First-principles data

At the r2SCAN+rVV10 level, one Xe atom in normal-density amorphous SiO<sub>2</sub> generated by bond switching (at one cell's bottleneck, in a ring of 7 Si and 7 O atoms, centred 2.25 Å from the nearest atom of the undisturbed glass, closest contact Xe to O 2.77 Å, at the transition state) (remark: the glass is a bond-switching model) shows a highest harmonic vibrational wavenumber of the guest in the rigid glass of 160 cm-1 and a harmonic vibrational frequency of the guest's 2nd highest mode with the glass atoms frozen of 130 cm-1.